Computed values

Task: estimate the DFT (LDA) result for monoclinic Au3CuSn4 (C2/m).
Answer: calculated bandgap energy 0.0 eV

Task: estimate the DFT (r2SCAN) result for rhombohedral AlInO3 (R3c).
Answer: calculated bandgap energy 2.9 eV